First-principles data

bare TiN(100), surface Ti atom (bonded to H and 5 N; 0.1 Å below the adsorbate-free surface's top heavy atom) beside intact adsorbed AlHMe2, coverage 0.86 per nm² by RPBE ΔSCF on r2SCAN+rVV10 geometries (remark: its lab check passed, but had no case like this; its calibration, in a metal, may not carry over) → core-level Ti 2p3/2 binding energy (from the Fermi level, calibrated to one measured line) 454.74 eV
3C-gallium monophosphide, Ba$_\text{Ga}$ defect, chemical potentials referenced to the elemental phases by rev-vdW-DF2 with HSE06 band edges (remark: not converged with the cell's size; not checked against measurements) → formation energy with Fermi level in mid gap 1.94 eV, most stable charge with Fermi level in mid gap -1 e